Calculated properties

Mg4MoTeO10 (Amm2) by rSCAN -> theoretical energy band gap 2.5 eV
Na₂PdF₃Br (Amm2, no. 38) by DFT (PBEsol) -> theoretical energy band gap 0.2 eV
C40 chromium disilicide (P6₂22, no. 180) by HSE06 hybrid DFT -> theoretical energy band gap 1.2 eV [observed: band gap 0.35 eV (C40, thermal gap, resistivity and Hall effect)]
Zn₂NH (R3̄m, no. 166) by HSE06 hybrid DFT (remark: doubtful) -> theoretical energy band gap 0.4 eV
TiTaS₃Se (P3m1, no. 156), using the HfTaS₃Se cell parameters by HSE06 hybrid DFT -> theoretical energy band gap 0.0 eV
SrCdAsI (R3̄m, no. 166), (0001) plane strained biaxially by +2%, remaining dimensions unchanged by DFT-LDA -> theoretical energy band gap 0.4 eV
W₂AlC (P6₃/mmc, no. 194), -2.25% (101̄0) biaxial strain by DFT (PBEsol) -> theoretical energy band gap 0.0 eV
Mg₂ZnSn₃O₆ (Fmm2, no. 42) by HSE06 hybrid DFT -> theoretical energy band gap 2.7 eV
NiAg₂Si (I4̄m2, no. 119) by vdW-DF-cx -> theoretical energy band gap 0.0 eV
SC16 gallium arsenide, +0.75% (111) biaxial strain by PBEsol+D3 -> theoretical energy band gap 0.0 eV [observed: unstrained GaAs (sphalerite, F-43m): band gap 1.42 eV (298 K)]
Ga₄N₂PAs (I4̄2m, no. 121) by HISS -> theoretical energy band gap 0.4 eV
Co₂RhNi₃Cd₆ (Immm, no. 71), using the Co₂RhNi₃Zn₆ cell parameters by HSEsol -> theoretical energy band gap 0.0 eV
LaIn₂AuO₆ (P1̄, no. 2) by HSE06 hybrid DFT -> theoretical energy band gap 3.6 eV
Cu2CdSnTe4 (I-42m) by HSE06 hybrid DFT -> theoretical energy band gap 0.7 eV
BaMg2S3 (P-3m1) by HSE06 hybrid DFT -> theoretical energy band gap 2.6 eV
SrSiNb₂O₈ (C2/m, no. 12) by HSE06 hybrid DFT -> theoretical energy band gap 5.8 eV
MgCd₂S₃ (P3̄m1, no. 164) by HSE06 hybrid DFT -> theoretical energy band gap 1.9 eV
ordered Sc₀.₄Ga₀.₆N (Imm2, no. 44) by DD-r²SCANH -> theoretical energy band gap 4.1 eV
InGa₇Se₆S₂ (P3m1, no. 156), 1 GPa by DFT-LDA -> theoretical energy band gap 0.7 eV
HfTaIr₄Zn₂ (P4/mmm, no. 123) by HISS -> theoretical energy band gap 0.0 eV
LuZr₂N₃ (P3̄m1, no. 164) by HSE06 hybrid DFT -> theoretical energy band gap 0.0 eV
RbKPdBr4 (Pmmm) by DFT (PBEsol) -> theoretical energy band gap 1.2 eV
NbNi₂Al (P4/mmm, no. 123), using the NbPd₂Al cell parameters by WC -> theoretical energy band gap 0.0 eV [observed: unstrained NbNi2Al (Heusler, Fm-3m): band gap 0 eV (a metal, no gap)]
ZrAl (P4/mmm) by r²SCAN+D3(BJ) -> theoretical energy band gap 0.0 eV [observed: ZrAl (Cmcm): band gap 0 eV (metallic, no gap)]
Mg2ZnSTe2 (Imm2) by DD-RSH-CAM -> theoretical energy band gap 3.0 eV
Mo₂IrCu (Fmmm, no. 69) by HSE06 hybrid DFT -> theoretical energy band gap 0.0 eV
Sn₂AsS (R3̄m, no. 166), uniaxial strain ε = -1.2% along [112̄0] by HISS -> theoretical energy band gap 0.0 eV
LiTlS₂ (P4̄m2, no. 115) by DFT (PBEsol) -> theoretical energy band gap 0.8 eV
Zr4CuAg (P4/mmm), on the lattice of Zr4AuAg by r2SCAN meta-GGA -> theoretical energy band gap 0.0 eV
SrFe2O6 (P-31m) by HSE06 hybrid DFT (remark: not the ground state) -> theoretical energy band gap 2.3 eV
CaTlSbBr2Cl4 (C2), -1.5% uniaxial strain along [001] by DD-r²SCANH -> theoretical energy band gap 4.7 eV
Li₂Mg₂TlGaO₆ (C2, no. 5), +1.5% (001) biaxial strain by HSE06 hybrid DFT -> theoretical energy band gap 3.0 eV